DFT results

Crystal	System	Theory	Remark	Ga 1s BE shift (initial state only) vs. mean Ga BE of the defect-free film [eV]	Initial-state ΔBE(Ga 1s) vs. the same atom without the defect [eV]
amorphous InGaZnO4 (cooled at 3 K/ps)	Ga atom (bonded to 4 O; 2.46 Å from the defect) at interstitial H (charge -1; as H on metal; nearest metals Zn at 1.5 Å, Ga at 2.5 Å, Ga at 2.7 Å, In at 2.9 Å and Ga at 3.0 Å)	DFT-r2SCAN	not checked against measurements; a learned potential made the glass; usually not the lowest form at this charge; includes a lasting rearrangement of the glass; without the cell's charged background, about 0.2 eV higher per unit of positive charge; with the core hole its sign may differ	0.05	0.28